Calculated properties

| formula | symmetry | functional | lowest optical phonon at the zone centre (negative if imaginary) [cm⁻¹] |
|---|---|---|---|
| Bi₂O₂Se | I4/mmm, tetragonal | PBE | 22.85 |